r²SCAN run on BiMg6Ca3Sb2As3 in P31m, #157 finished: formation energy from the elements = -0.95 eV per atom
PET-OMAD-S (machine-learned potential) run on PtZn in Pmmn finished: formation energy from the elements = -0.43 eV per atom